Calculated properties

With optB88-vdW, we obtain for trigonal Al2GaP3 (10-10) (space group No. 157) (17.3 Å thin film) an electron affinity of 4.09 eV. Calculations on tetragonal Na2O4PTl (100) (space group No. 121) (14.1 Å thin film) with r²SCAN+D3(BJ) yield an electron affinity of 3.21 eV. Calculations on monoclinic CdMg2O3 (010) (space group No. 9) (5.0 Å thin film) with r2SCAN yield an electron affinity of 3.23 eV. Calculations on a sheet of Mg2Al2S2Se3 with r2SCAN yield an electron affinity of 2.92 eV. With HSE06, we obtain for monoclinic NaNiO2 (010) (space group No. 14) (9.0 Å thin film) an electron affinity of 3.26 eV. In the lab, In2O3 (Ia-3) shows an electron affinity of 4.5 eV. With PBEsol, we obtain for corundum-type In2O3 (0001) (space group No. 167) (9.7 Å thin film) an electron affinity of 5.17 eV. With r2SCAN, we obtain for a free-standing 2D crystal of SiTe3Y an electron affinity of 4.64 eV. Calculations on tetragonal Hg2S4SeZn3 (100) (space group No. 119) (3.9 Å thin film) with r2SCAN yield an electron affinity of 3.81 eV. Calculations on monoclinic Bi2Cl2MgMnS4 (010) (space group No. 12) (7.7 Å thin film) with HSE06 (remark: not the ground state) yield an electron affinity of 3.59 eV. With HSE06, we obtain for the (11-20) surface of LaAgSeTe (space group R-3m) (9.5 Å film) an electron affinity of 2.73 eV. With HSE06, we obtain for a (100) thin film of AlBaGaTe4 (with a thickness of about 8 Å, orientation given in the ordered crystal's own axes) an electron affinity of 3.54 eV. Calculations on a free-standing 2D crystal of monoclinic Se10Sn2Ti2Zr (space group No. 12) (number of layers: 1) with r²SCAN+D3(BJ) yield an electron affinity of 5.42 eV. With HSE12, we obtain for a free-standing 2D crystal of monoclinic Mo2SeTe3 (space group No. 12) (layer count 2) an electron affinity of 3.92 eV. Calculations on a free-standing 2D crystal of rhombohedral As2Te3 (layer count 2) with rVV10 yield an electron affinity of 4.58 eV. Calculations on monoclinic AlIn3N3P (010) (space group No. 8) (10.7 Å thin film) with HLE16 yield an electron affinity of 4.62 eV. Calculations on the (11-20) surface of RbNaHg2Br6 (space group R-3) (10.7 Å film) with PBEsol (remark: doubtful: the cells may differ in a second way, such as a distortion that only some of them made, so their differences needn't come from the stated change) yield an electron affinity of 4.08 eV. Calculations on the (100) surface of NaLiSeO4 (space group I-4) (10.5 Å film) with HSE06 yield an electron affinity of 2.78 eV. With rMS-RPBEl, we obtain for a free-standing 2D crystal of rhombohedral GaIn7Se8 (space group No. 160) (number of layers: 1) (remark: doubtful) an electron affinity of 4.08 eV. With r2SCAN, we obtain for monoclinic O5Sc2Sr2 (001) (space group No. 12) (11.1 Å thin film) an electron affinity of 1.59 eV. Calculations on the (11-20) surface of CsInVCl6 (space group P312) (6.5 Å film) with HSE06 (remark: not the ground state) yield an electron affinity of 3.49 eV. With vdW-DF3-opt2, we obtain for a free-standing 2D crystal of monoclinic SSeZr (space group No. 10) (layer count 2) an electron affinity of 5.54 eV. Calculations on monoclinic As3BGa3N (010) (space group No. 8) (5.5 Å thin film) with HSE06 yield an electron affinity of 4.59 eV. Calculations on the (010) surface of PbCd2ZnSe4 (space group Cm) (8.5 Å film) with r2SCAN yield an electron affinity of 3.69 eV. With LDA, we obtain for a free-standing 2D crystal of orthorhombic Ge2SeTe (space group No. 26) (number of layers: 1) an electron affinity of 3.68 eV.